r2SCAN+rVV10 predicts that C₂₆H₃₈N₄NiO₄ (#2) has a magnetization of 0.039 T.
r²SCAN predicts that AmSb₅O₁₂ (#166) has a magnetization of 0.28 T.